1. Si(100)-(2×1):H with one H on each dimer atom, etch step I(g) → I (on its neighbour Si and a further Si), with the surface's Si-Si parted (the first reaction of I• near the Si-Si back bond of (*Si)2(*SiH)SiI), 1.18 nm² surface cell: r²SCAN+rVV10 (remark: the saddle may be that of another motion) r(Si-I) at the TS, bond formed 2.91 angstrom, lower bound on ν‡, the imaginary frequency at the saddle point 42 cm⁻¹